DFT results

Crystal, Symmetry, System, Functional, Result
wurtzite aluminum nitride, No. 186, "Mo-for-Al substitution, q = -1, S = 2, approximate C1 symmetry", DD-PBE0 on HSE06 geometries, net spin on all the Al atoms 0.43 electrons; net spin on all the Mo atoms 2.86 electrons; net spin on all the N atoms 0.71 electrons
sapphire (alumina), -, "C-for-O substitution next to an Y-for-Al substitution, q = 0, S = 1, approximate C1 symmetry", PBEsol on HSE06 geometries, net spin on all the Al atoms 0.13 electrons; net spin on all the C atoms 1.39 electrons; net spin on all the O atoms 0.40 electrons; net spin on all the Y atoms 0.07 electrons